According to ωB97X-D3(BJ), the gas-phase insertion ScCp2Cl + SiF2 → Sc(SiClF2)Cp2 (remark: the bond is only partly broken in the product) has a Hirshfeld charge of the scandium atom in the product of 0.31 e and a Hirshfeld charge of the silicon atom in the product of 0.29 e.